{"formula": "trigonal Ni5Ir4Ru", "sg": "#156", "xc": "TM", "average DOS within approximately ±0.2 eV of the Fermi level [states/eV per atom]": 1.419, "degree of spin polarisation around EF [%]": -23.26, "maximum atom-resolved spin moment [Bohr magnetons]": 0.707}
{"formula": "monoclinic SnPdCu4", "sg": "#5", "xc": "TM", "average DOS within approximately ±0.2 eV of the Fermi level [states/eV per atom]": 0.327}
{"formula": "cubic Cu3W", "sg": "#225", "xc": "r2SCAN-L", "average DOS within approximately ±0.2 eV of the Fermi level [states/eV per atom]": 0.616, "⟨vF⟩ [10⁵ m/s]": 3.330}
{"formula": "Sr2WTiO6", "sg": "C2/m", "case": "-0.8% uniaxial strain along [100]", "xc": "DFT (r2SCAN)", "average DOS within approximately ±0.2 eV of the Fermi level [states/eV per atom]": 0.285, "energy difference ΔE with respect to the unstrained lattice [meV/atom]": 0.661, "σ_uniaxial (tensile > 0) [GPa]": -1.985}
{"formula": "PdAuIn2", "sg": "P-3m1", "xc": "hybrid DFT (HSE06)", "average DOS within approximately ±0.2 eV of the Fermi level [states/eV per atom]": 0.345, "⟨vF⟩ [10⁵ m/s]": 11.18}
{"formula": "infinite-layer CuSrO2", "xc": "DFT (PBEsol)", "average DOS within approximately ±0.2 eV of the Fermi level [states/eV per atom]": 0.180, "⟨vF⟩ [10⁵ m/s]": 6.703}
{"formula": "trigonal AuPd2Te6", "sg": "#162", "case": "-2.4% biaxial strain in the (0001) plane", "xc": "DFT (r2SCAN)", "remark": "doubtful", "average DOS within approximately ±0.2 eV of the Fermi level [states/eV per atom]": 0.502}
{"formula": "tetragonal CuCoLa2Mg", "sg": "#123", "case": "on the lattice of MgLa2CoAg", "xc": "AM05", "average DOS within approximately ±0.2 eV of the Fermi level [states/eV per atom]": 0.673, "maximum atom-resolved spin moment [Bohr magnetons]": 0.000}
{"formula": "β-MoGe2", "sg": "#139", "xc": "DFT (PBEsol)", "average DOS within approximately ±0.2 eV of the Fermi level [states/eV per atom]": 0.234, "⟨vF⟩ [10⁵ m/s]": 3.994}
{"formula": "BaPdSn2", "sg": "Cmcm", "xc": "DFT (PBEsol)", "average DOS within approximately ±0.2 eV of the Fermi level [states/eV per atom]": 0.533, "modulus of rigidity (Hill average) [GPa]": 27.24, "VRH-averaged elastic modulus E [GPa]": 71.12, "νH": 0.305, "longitudinal wave speed cL in a polycrystal [km s⁻¹]": 3.635, "transverse sound velocity vt of the polycrystalline aggregate [km s⁻¹]": 1.924}
{"formula": "tetragonal MoTi3C4", "sg": "#139", "xc": "r2SCAN+SOC", "average DOS within approximately ±0.2 eV of the Fermi level [states/eV per atom]": 0.287}
{"formula": "ScMnAu2", "sg": "P4/mmm", "xc": "DFT (LDA)", "remark": "not the ground state", "average DOS within approximately ±0.2 eV of the Fermi level [states/eV per atom]": 1.054, "⟨vF⟩ [10⁵ m/s]": 3.449, "degree of spin polarisation around EF [%]": -35.46, "maximum atom-resolved spin moment [Bohr magnetons]": 3.439}
{"formula": "tetragonal Al3Fe4Mn", "sg": "#123", "case": "-1% uniaxial strain along [001]", "xc": "DFT (LDA)", "remark": "doubtful", "average DOS within approximately ±0.2 eV of the Fermi level [states/eV per atom]": 0.924, "degree of spin polarisation around EF [%]": 58.95, "maximum atom-resolved spin moment [Bohr magnetons]": 1.464, "magnetocrystalline anisotropy energy (MAE, easy axis positive) [meV/atom]": 0.022, "magnetocrystalline anisotropy energy per unit volume (positive values favor an easy axis) [MJ/m³]": 0.328, "element-resolved orbital moment for the most magnetic element [Bohr magnetons]": 0.019}
{"formula": "monoclinic WMo2Se6", "sg": "#12", "xc": "DFT (LDA)", "average DOS within approximately ±0.2 eV of the Fermi level [states/eV per atom]": 0.558}
{"formula": "cubic AlTaK2O6", "sg": "#225", "case": "-3% uniaxial strain along [001]", "xc": "DFT (LDA)", "average DOS within approximately ±0.2 eV of the Fermi level [states/eV per atom]": 0.595}
{"formula": "tetragonal BiCuAu2", "sg": "#123", "xc": "DFT (r2SCAN)", "average DOS within approximately ±0.2 eV of the Fermi level [states/eV per atom]": 0.274, "⟨vF⟩ [10⁵ m/s]": 8.925}